r2SCAN+D3(BJ)-ATM gives NbO₄V(001) (space group I4₁/a, no. 88) (12.6 Å thick film) (remark: doubtful: the cells may differ in a second way, such as a distortion that only some of them made, so their differences needn't come from the stated change) a specific surface energy of 0.73 J m-2.

PBEsol predicts that the (11-20) surface of AuSnBi (space group P3m1) (6.3 Å film) has a mean nearest-neighbour (NN) spacing of 2.806 Å, an extent of the slab's atomic coordinates along the surface normal of 5.127 Å and a closest atom–atom distance of 2.758 Å.

optB86b-vdW gives a substitutional W impurity at the Ti site (W_Ti) (next to 4 Co, 1 Ir and 9 Ti) in CoIrTi₄ (space group P4/mmm, no. 123) (site fraction 1/16) an average DOS within approximately ±0.4 eV of the Fermi level of 0.737 states/eV per atom, a spin polarisation near the Fermi level of 0.12 %, a net μ_spin per cell of 0.487 Bohr magnetons and a largest atomic spin magnetic moment of 0.167 Bohr magnetons.

r2SCAN predicts that Na2LiRhH6 (space group Fm-3m) has an E_f of -0.44 eV atom⁻¹.

SOGGA predicts that the (001) surface of Ru4Ni (space group Immm) (13.1 Å film) has an average DOS within approximately ±0.2 eV of the Fermi level of 1.131 states/eV per atom.

r2SCAN+D3(BJ) gives W2Mo3Se10 (space group Cm) an a-axis lattice constant of 24.69 Å, a b of 3.303 Å, a cell length c of 7.547 Å, a density of 7.802 g/cm³, a mean nearest-neighbour (NN) spacing of 2.524 Å and an interaxial angle β in the conventional cell of 91.47 degrees.

r2SCAN+D4 gives Cd2Zn5S7 (space group R3m) a calculated largest E_g near the Fermi energy of 1.964 eV and a calculated highest occupied to lowest unoccupied eigenvalue gap of 1.964 eV.

rev-vdW-DF2 predicts that AlCaSiZn₂(100) (space group I4̄m2, no. 119) (6.0 Å thick film) has a work function of 4.16 eV.

PET-OMat-S (machine-learned potential) predicts that a neutral missing Pt atom (v_Pt) (site 3 of 3) in Ga₃PdPt₄Sr₂ (space group P4̄m2, no. 115) (30-atom cell, chemical potentials of the pure elements) has an E_form of 0.88 eV.

Stillinger-Weber (force field) gives Hg₃Se₄Te₄Zn₅ (space group Cm, no. 8) a S-wave velocity of the polycrystalline material of 1.882 km/s and a Debye temperature from elastic constants of 208.4 K.

PBEsol gives CdMg₂Se₅Zn₂ (space group P1, no. 1) an a-axis lattice constant of 4.123 Å, a b of 4.123 Å and a cell length c of 17.11 Å.

r2SCAN+SOC gives Ba₂MgSr₈(110) (space group C2/m, no. 12) (6.1 Å thick film) an average DOS within approximately ±0.2 eV of the Fermi level of 1.458 states/eV per atom.